Simulation summary

Fe3GaGe2 in P6/mmm by DFT (r2SCAN) -> average energy of a set of vacancies 1.83 eV
orthorhombic SrPdIn$_2$ in Cmcm, #63 by DFT (r2SCAN) -> average energy of a set of vacancies 1.08 eV
orthorhombic Zr$_2$CuAl$_5$ in Pbam, #55 by DFT (r2SCAN) -> average energy of a set of vacancies 1.74 eV
Mn2Pd5Cu in I4/mmm by DFT (r2SCAN) -> average energy of a set of vacancies 1.41 eV
hexagonal SrPd$_2$Pt$_3$ in P6/mmm, #191 by DFT-PBEsol -> average energy of a set of vacancies 1.77 eV
Heusler Ir$_2$MnGa by DFT (r2SCAN) -> average energy of a set of vacancies 1.12 eV
La2Ni9Al in Cmmm by DFT (r2SCAN) -> average energy of a set of vacancies 1.35 eV
orthorhombic La$_4$YIrSb$_2$ in Pnma, #62 by DFT (r2SCAN) -> average energy of a set of vacancies 1.36 eV
orthorhombic Sc$_3$PdSi$_3$ in Pnma, #62 by DFT (r2SCAN) -> average energy of a set of vacancies 1.89 eV
orthorhombic LaAg$_2$Bi$_2$ in Cmcm, #63 by DFT (r2SCAN) -> average energy of a set of vacancies 0.86 eV
tetragonal V$_2$Mn$_4$Al$_3$ in I4/mmm, #139 by DFT (r2SCAN) -> average energy of a set of vacancies 1.07 eV
Sr2InAl3 in Cm by DFT (r2SCAN) -> average energy of a set of vacancies 1.18 eV